Simulation summary

Formula  Symmetry  System  Functional  Remark  Result  experiment
WZrS3Se  P3m1  -  PBE+D3(BJ)  -  density of states N(E) averaged over approximately EF ± 0.4 eV 0.227 states/eV per atom  -
4H-Ag  P63/mmc  (0001) surface, 7.3 Å film  WC  doubtful: it includes the strain energy of another functional's geometry  surface energy per unit area 0.96 J/m^2  Ag (Fm-3m): mean surface energy = 1.14 J/m²
In2GaP2As  P3m1  (11-20) surface, 4.1 Å film  LDA  -  EA 3.78 eV  -
Ti4CN3  R-3m  -  WC  -  density of states N(E) averaged over approximately EF ± 0.4 eV 0.369 states/eV per atom  -
Sn4S7Se  Pm  neutral V_S defect (site 4 of 7), relative to the pure elements, supercell of 24 atoms  PBE+D3  -  defect formation energy 1.54 eV  -
Y2ScAlN4  R-3m  O substituting for N (next to 3 Al and 3 Y), 1 in 16  LDA  -  substitutional energy -3.29 eV  -
indium gallium nitride (InGa2N3)  Cmc2_1  -  HSE06@PBE  -  calculated band-gap energy 2.16 eV  -
Mg5ZnCdSe7  Imm2  neutral Se vacancy (site 2 of 7), 28-atom cell, from the pure elements  PBEsol  -  defect formation energy 2.63 eV  -